DFT results

compound	system	functional	result
the first intermediate in the aqueous cleavage of the Si-O bond of Si(OH)3-OAs(OH)2 (a cluster model of arsenic-doped oxide) by water (helped by H3PO4)	3 further explicit waters, etchant at 1 mol/L, associative path; at this point: adduct	B3LYP-D4/C-PCM	length of the Si–O bond to the leaving group 1.753 angstrom
TS1 structure on the aqueous-phase pathway for Si–O scission of Si(OSiH₃)(OH)₂-OSiH₃ (a molecular model of SiO₂) by the H₂F₃⁻ anion	3 further explicit waters, etchant at 1 mol/L, associative path; at this point: Si-F forms	B3LYP-D4/C-PCM	length of the Si–O bond to the leaving group 1.694 angstrom; abs(ν_imag) 151 cm-1; bond-forming Si–F distance 2.167 angstrom; angle between the forming bond and the leaving-group bond 177 degrees
intermediate in the aqueous cleavage of the Si-O bond of Si(OSiH3)(OH)2-OSiH3 (a cluster model of SiO2) by water (helped by NH3)	3 further explicit waters, etchant at 1 mol/L, associative path; at this point: adduct	B3LYP-D4/C-PCM	length of the Si–O bond to the leaving group 1.801 angstrom
second transition state in the aqueous cleavage of the Si-O bond of Si(OH)3-OC2H5 (a cluster model of deposited SiO2) by F⁻	3 further explicit waters, etchant at 1 mol/L, associative path; at this point: Si-O breaks and 2 H transfers	B3LYP-D4/C-PCM	length of the Si–O bond to the leaving group 2.184 angstrom; abs(ν_imag) 134 cm-1
first intermediate in the aqueous cleavage of the Si-O bond of Si(OH)F2-OSiH3 (a cluster model of SiO2) by water (helped by HF)	3 further explicit waters, etchant at 1 mol/L, associative path; at this point: adduct	B3LYP-D4/C-PCM	length of the Si–O bond to the leaving group 1.643 angstrom
the intermediate in the aqueous cleavage of the Si-O bond of Si(CH3)-O at a corner of the cage Si4O6, whose other corners bear H (a cluster model of a low-k organosilicate) by F⁻	3 further explicit waters, etchant at 1 mol/L, associative path; at this point: adduct	B3LYP-D4/C-PCM	length of the Si–O bond to the leaving group 1.698 angstrom; interatomic distance between Si and F in the new bond 1.755 angstrom; new bond–leaving group bond angle 90 degrees
first transition state in the aqueous cleavage of the Si-O bond of SiH(OH)2-OSiH3 (a cluster model of hydrogen silsesquioxane) by F⁻	3 further explicit waters, etchant at 1 mol/L, associative path; at this point: Si-F forms	B3LYP-D4/C-PCM	length of the Si–O bond to the leaving group 1.679 angstrom; abs(ν_imag) 118 cm-1; bond-forming Si–F distance 2.265 angstrom; angle between the forming bond and the leaving-group bond 175 degrees
the second transition state in the aqueous cleavage of the Si-O bond of Si(CH2SiH3)(OH)2-OSiH3 (a cluster model of a low-k film or a silane's monolayer) by F⁻	3 further explicit waters, etchant at 1 mol/L, associative path; at this point: Si-O breaks	B3LYP-D4/C-PCM	length of the Si–O bond to the leaving group 2.327 angstrom; abs(ν_imag) 169 cm-1